{"compound": "SiCl₃I on the silicon-terminated (021) surface of C49-phase TiSi₂ (lattice parameters a < c < b)", "method": "r2SCAN+rVV10//rev-vdW-DF2", "remark": "the same calculation in rev-vdW-DF2 missed its lab check on binding energies", "harmonic ΔG_ads at 200 °C, 10 Pa [eV]": 0.85, "harmonic ΔG_ads at 300 °C, 10 Pa [eV]": 1.10, "harmonic ΔG_ads at 400 °C, 10 Pa [eV]": 1.35}
{"compound": "pristine am-InGaZnO₄ surface", "system": "Si atom (in C3H9Si; bonded to 3 C, and to O of the surface) of reacted SiMe3Cl (split into C3H9Si (on O) and Cl (on Zn)), adsorbed at an areal density of 0.86/nm²", "method": "r2SCAN+rVV10", "remark": "one small patch, and a learned potential made the glass; other products may be lower", "minimum bond distance r_min(Si–C) [Å]": 1.85, "d_max(Si–C) [Å]": 1.86, "length of the Si-O bond to the substrate [Å]": 1.70, "vertical distance above the highest heavy atom of the adsorbate-free surface [Å]": 0.9}
{"compound": "zinc-blende AlAs", "space_group": "F4̄3m", "system": "H substitutional on As (H_As)", "method": "DD-RSH-CAM", "remark": "a charge may not be stable", "lower limit of the stable charge states [e]": -2}
{"compound": "Σ3 asymmetric tilt GB in fcc Rh, (11 11 1̄) plane of one grain facing (115) of the other, tilt axis [11̄0]", "method": "DFT (PBEsol)", "remark": "not checked against measurements; the cut leaves faces that lie above the crystal's plain ones", "ideal work of separation [J/m^2]": 5.07}